IrO(acac) adsorbed on Ir(100), acac: acetylacetonate by rev-vdW-DF2 (remark: this method missed its lab check) => energy of formation from Ir(s), CH4(g), H2O(g) and H2(g) 4.87 eV
Al_Hf defect near the interface between amorphous HfO2 and the amorphous InGaZn4O7 beneath it, 1.0 Å into the amorphous HfO2 from interface 1, at a site bonded to 5 O, Fermi level at the VBM of amorphous InGaZn4O7, against fcc Al and hcp Hf by HISS (remark: one site in one model; not converged with the cell's size; a hybrid's energy for a metal is a doubtful reference; not checked against measurements) => E_f (q = +1) 1.44 eV
O_i defect in amorphous In-Zn oxide, cation ratio In:Zn = 1:3, at a site where it rests at charge 0 as a peroxide ion, with O bonded to Zn at 1.94 Å, Zn at 2.08 Å, Zn at 2.15 Å, and O bonded to Zn at 1.99 Å, Zn at 2.14 Å, Zn at 2.29 Å, Fermi level at the conduction band minimum, against ½O2 by HSE06 (relaxed in HSE06) (remark: a learned potential made the glass; not checked against measurements, and a related check on crystals missed; one site in one model; includes a lasting rearrangement of the glass) => E_f (q = -2) -0.36 eV
CH2CHCH2 on δ-Ni2Si(100) in the b < a < c setting, Ni-terminated, precovered with Cl (1.9 nm⁻²), surface cell area 1.05 nm² by rev-vdW-DF2 (remark: this method missed its lab check on clean surfaces) => reaction energy of formation from gaseous CH4 and gaseous H2 2.03 eV, change in adsorbate binding energy from the clean surface (positive = weakened, negative = strengthened) 0.09 eV
HCO adsorbed on Ru(0001) already carrying 11.8 O adatoms per square nanometre, surface cell area 1.02 nm² by optB88-vdW//rev-vdW-DF2 (remark: the same calculation in rev-vdW-DF2 missed its lab check on clean surfaces) => formation energy w.r.t. CH4(g) + H2O(g) + H2(g) 1.91 eV
interstitial O near the interface of SiO2 on the polar faces of Al0.25Ga0.75N, 0.5 Å into the amorphous SiO2 from interface 2, the N face, (000-1), of Al0.25Ga0.75N against SiO2, bonded to 1 Ga + 1 Si at charge +2, bonded to 1 Ga + 1 Si at charge -2, Fermi level at the VBM of Al0.25Ga0.75N, against O2 molecules by HSE06 hybrid DFT (remark: one site in one model; the defect moves or rebonds away from this site; not checked against measurements) => E_f (q = +1) -0.92 eV, E_f (q = 0) 0.05 eV
an O vacancy near the interface of HfSiO4 on Si(001), 1.2 Å into the amorphous HfSiO4 from interface 2, the lower (001) face of Si against HfSiO4, at a site bonded to 1 Hf + 1 Si, Fermi level at the VBM of Si, against O2 molecules by r2SCAN meta-GGA (remark: one site in one model; not checked against measurements) => E_f (q = +1) 6.45 eV, E_f (q = 0) 5.90 eV
Al-terminated Ni2Al3(10-11) slab carrying adsorbed Ni(CH3C(O)CHC(CH2)O) by RPBE//rev-vdW-DF2 (remark: the same calculation in rev-vdW-DF2 missed its lab check) => energy of formation from Ni(s), CH4(g), H2O(g) and H2(g) 4.70 eV
CF3CO adsorbed on Rh(100) by r2SCAN+rVV10//rev-vdW-DF2 (remark: the same calculation in rev-vdW-DF2 missed its lab check) => energy of formation from H2O(g), CH4(g), HF(g) and H2(g) 3.16 eV
near-interfacial V_O in an amorphous ZrO2/SiO2 bilayer, both layers amorphous, layer: amorphous SiO2, distance from interface 2: 4.1 Å, bonded atoms: 2 Si, Fermi level: VBM of a-ZrO2, reference: O2 molecules by HISS (remark: one site in one model; not checked against measurements) => E_f (q = +1) 4.16 eV, E_f (q = 0) 5.98 eV
missing O atom near the interface of a HfO2 film on GaAs(110), 4.2 Å into the amorphous HfO2 from interface 1, the upper (110) face of GaAs against HfO2, at a site bonded to 4 Hf, Fermi level at the VBM of GaAs, against O2 molecules by HISS (remark: one site in one model; not converged with the cell's size; not checked against measurements) => E_f (q = +1) 6.33 eV
cyclo[CCHCHCHCH] adsorbed on Si-terminated MnP-type RhSi(011) (axes b < a < c) precovered with 15.2 Si per nm², surface cell area 1.58 nm² by r2SCAN+rVV10//rev-vdW-DF2 (remark: the same calculation in rev-vdW-DF2 missed its lab check on clean surfaces) => reaction energy of formation from gaseous CH4 and gaseous H2 5.82 eV, change in adsorbate binding energy from the clean surface (positive = weakened, negative = strengthened) -0.39 eV
CNH(ads) on RuAl(110) with Al/Ru termination by rev-vdW-DF2 (remark: this method missed its lab check) => formation energy w.r.t. CH4(g) + NH3(g) + H2(g) 1.28 eV
Ni(CH2CHCH2) on Al-terminated NiAl(100) by optB88-vdW//rev-vdW-DF2 (remark: the same calculation in rev-vdW-DF2 missed its lab check) => formation energy, ΔE_form, using solid Ni, CH4 gas and H2 gas as references 1.14 eV
hydrogen adatom on Si-terminated NiSi2(111) bearing 5.2 preadsorbed hydrogen atoms per square nanometre, surface cell area 1.15 nm² by RPBE//rev-vdW-DF2 (remark: the same calculation in rev-vdW-DF2 missed its lab check on clean surfaces) => formation energy referenced to gas-phase H2 -0.15 eV, change in adsorbate binding energy from the clean surface (positive = weakened, negative = strengthened) 0.07 eV
SiH2Cl adsorbate on the Co/Si-terminated CoSi(100) surface carrying 1.9 C2H5C5H4 per nm², surface cell area 1.56 nm² by optB88-vdW//rev-vdW-DF2 (remark: the same calculation in rev-vdW-DF2 missed its lab check on clean surfaces) => formation energy w.r.t. SiH4(g) + HCl(g) + H2(g) -2.05 eV